Computed values

CoNiGeSi (Pmn21), neutral Si-on-Ni antisite, 32-atom cell, from the pure elements by GGA-PBEsol => formation energy 1.64 eV
Y2Pt2SnGe (P-4m2, No. 115) by GGA-PBEsol => volume 22.6 Å³ per atom
Bi3SbSeTe5 (Cm, No. 8) by GGA-PBEsol => formation energy -0.21 eV per atom
HfTiSn2S8 (C2/m, No. 12) by GGA-PBEsol => mean distance from Ti to its 6 nearest neighbours 2.444 Å, mean distance from Hf to its 6 nearest neighbours 2.540 Å
Na9Sb2P (C2/m, No. 12), Ge at the Sb position, 1 out of 4 by GGA-PBE (remark: doubtful: it includes the strain energy of another functional's geometry) => substitution energy 1.97 eV
Li2AuCd (Fm-3m, No. 225) by r²SCAN => lattice constant a 6.324 Å
Sr4PtO6 (R-3c, No. 167), Fe at the Pt position, 1 out of 4 by GGA-PBEsol => lattice constant a 9.663 Å, lattice constant c 11.82 Å, mean distance from the doped site to its 6 nearest neighbours 1.949 Å, change in volume per atom -1.012 %
In2Al5 (C2/m, No. 12) by DFT-LDA => lattice constant a 8.942 Å, lattice constant b 2.964 Å, lattice constant c 9.969 Å, density 4.600 g/cm³, mean distance to the nearest neighbour 2.778 Å, β of the conventional cell 95.14 °
cubic zirconium nitride, neutral vacancy on the N sublattice, supercell of 32 atoms, under zirconium-rich conditions by r²SCAN => formation energy -0.33 eV
Al5In3N8 (Cm, No. 8) by GGA-PBE => calculated band gap 1.67 eV
ZrGe2SiO8 (C2/m, No. 12), Bi at the Zr position, 1 out of 4 by GGA-PBE => net spin moment of the cell 1 μB, largest spin moment on one atom 0.429 μB
hcp La (P63/mmc), (10-10) surface, 9.5 Å film by r²SCAN => density of states within about 0.2 eV of the Fermi level 1.749 states/eV per atom
(10-10)-oriented InAlO3 surface (P6_3/mmc, No. 194), 8.5 Å thin film by HSE06@PBE => calculated smallest direct gap 3.160 eV
CrOCl (Pmmn), sheet, 1 layer by rev-vdW-DF2 => ionization potential 5.82 eV
RuGe (Pm-3m, No. 221) by PET-OMat-S (machine-learned potential) => volume 14.0 Å³ per atom
Zn8La4C4As3P (I4mm, No. 107) by GGA-PBE => energy of mixing from Zn2LaCP and Zn2LaCAs in the P4mm structure 0.885 meV/atom
(100)-oriented In2AlP3 surface (I-4m2, No. 119), 6.1 Å thin film by GGA-PBEsol => mean distance to the nearest neighbour 2.449 Å, distance between the film's outermost nuclei 4.621 Å, shortest distance between two atoms 2.360 Å
(11-20)-oriented wurtzite boron nitride surface, 7.6 Å thin film by r²SCAN (remark: doubtful: it includes the strain energy of another functional's geometry) => surface energy 2.38 J/m²
GeSiC2 (P63mc), neutral C vacancy (next to 3 Ge and 1 Si), 32-atom cell, from the pure elements by GGA-PBEsol => formation energy 2.33 eV
(110)-oriented OsRuB4 surface (Pmm2, No. 25), 12.2 Å thin film by vdW-DF (remark: doubtful: it includes the strain energy of another functional's geometry) => surface energy 1.98 J/m²
molybdenum ditelluride, neutral vacancy on the Mo sublattice in a sheet, cell size N_atoms = 36 by GGA-PBE => density of states within about 0.4 eV of the Fermi level 0.377 states/eV per atom
(100)-oriented SnGeO4 surface (P-42_1m, No. 113), 7.0 Å thin film by DFT-LDA => ionization potential 8.29 eV
RbNaTiO3 (C2/c) by r²SCAN => hole mass (harmonic mean over directions) 2.401 m_e
(010)-oriented Ta2WMoN4 surface (Cm, No. 8), 7.6 Å thin film by r²SCAN (remark: doubtful: it includes the strain energy of another functional's geometry) => surface energy 1.18 J/m²